(100)-oriented tetragonal MgLaPd2Al surface in #129, 6.4 Å thin film
functional: MVS
E_vac − EF: 3.57 eV

(110)-oriented tetragonal Mg4TiPt5 surface in #123, 6.2 Å thin film
functional: r2SCAN
E_vac − EF: 4.25 eV

VNi5, (110)-oriented film, ~9 Å thick ({311} of the parent cubic lattice), outermost Ni replaced by Pd
functional: PBEsol
E_vac − EF: 4.84 eV

(101)-oriented tetragonal Ag3Cu7 surface in #123, 11.2 Å thin film
functional: r2SCAN
E_vac − EF: 4.28 eV

CaPtAl, (10-10) film, about 12 Å thick (on the ordered crystal's own axes), with Sr for the outermost Ca
functional: r2SCAN
E_vac − EF: 2.19 eV

Ca5Zn4Ge, (110)-oriented film, thickness t ≈ 10 Å (ordered-cell indices), Sr substitution at the outermost Ca sites
functional: mBEEF
E_vac − EF: 2.79 eV

Y6In2C in Fm-3m, (111) surface, 11.2 Å film
functional: PBEsol
E_vac − EF: 3.59 eV

Zr2ZnAl in I4/mmm, (100) surface, 8.6 Å film
functional: TASK
E_vac − EF: 3.44 eV

(0001)-oriented rhombohedral ZrTi6Ge4 surface in #166, 7.0 Å thin film
functional: HSE12s
E_vac − EF: 4.57 eV

YScSb2, (001)-oriented film, ~8 Å thick ({110} of the parent cubic lattice), outermost Sb replaced by As
functional: PBEsol+SOC
E_vac − EF: 3.63 eV

(110)-oriented tetragonal ScHfCoZn surface in #99, 4.5 Å thin film
functional: PBEsol
E_vac − EF: 3.79 eV

(110)-oriented tetragonal V4MoIr5 surface in #123, 3.9 Å thin film
functional: PBEsol
E_vac − EF: 4.73 eV